Calculations on the Ca4SrO5 (31-2) surface (space group No. 12) with r2SCAN yield an IP of 4.08 eV.

With r2SCAN, we obtain for the CdMg2Te3 (010) surface (space group No. 9) an IP of 5.99 eV.

Calculations on the (001) surface of Rb2BaTa2O7 (space group I4/mmm) with r2SCAN yield an IP of 3.67 eV.

With r2SCAN, we obtain for the (101) surface of Zr3N4 (space group C2/m) an IP of 4.78 eV.

With r2SCAN+rVV10, we obtain for the CuBa2O2Br (10-14) surface (space group No. 166) an IP of 3.61 eV.

Calculations on the Ag3KTe2 (001) surface (space group No. 12) with r2SCAN+rVV10 yield an IP of 3.00 eV.

Calculations on the Bi2Sr2S5 (0001) surface (space group No. 164) with r2SCAN+rVV10 yield an IP of 6.91 eV.

Calculations on the InBiTeO6 (0001) surface (space group No. 163) with r2SCAN yield an IP of 5.91 eV.

With r2SCAN, we obtain for the TaThN3 (100) surface (space group No. 62) an IP of 4.86 eV.

Calculations on the (011) facet of strontium thioaluminate (SrAl2S4) (space group No. 66) with r2SCAN yield an IP of 6.74 eV.

With r2SCAN, we obtain for the Ta6Sr3Si4O26 (0001) surface (space group No. 189) an IP of 5.47 eV.

With r2SCAN, we obtain for the TiLuO3Br (001) surface (space group No. 12) an IP of 7.55 eV.

With r2SCAN, we obtain for the (010) surface of RbAgS3 (space group C2/c) an IP of 3.93 eV.

With r2SCAN, we obtain for the (100) surface of In2Ga4O9 (space group C2/m) an IP of 6.96 eV.

With r2SCAN+rVV10, we obtain for the (101) facet of strontium zincate (SrZnO2) (space group No. 62) an IP of 4.28 eV.

With r2SCAN, we obtain for the Pt2PdZnO6 (021) surface (space group No. 65) an IP of 6.21 eV.

Calculations on the Sr2SiSe4 (110) surface (space group No. 40) with r2SCAN+rVV10 yield an IP of 5.94 eV.

With r2SCAN+rVV10, we obtain for the (102) surface of MgZn3Te4 (space group I-42m) an IP of 5.57 eV.

Calculations on the SnHgAs2 (100) surface (space group No. 122) with RPBE yield an IP of 4.78 eV.

With r2SCAN, we obtain for the Cd3O2S (110) surface (space group No. 36) an IP of 6.37 eV.

Calculations on the K2Se2O7 (100) surface (space group No. 15) with r2SCAN+rVV10 yield an IP of 7.37 eV.

Calculations on the NiZnGeO4 (001) surface (space group No. 91) with r2SCAN yield an IP of 5.51 eV.

Calculations on the Ga2Ca2Se2S3 (0001) surface (space group No. 164) with r2SCAN yield an IP of 5.89 eV.

With r2SCAN, we obtain for the (010) surface of PaSbO5 (space group C2/c) an IP of 7.17 eV.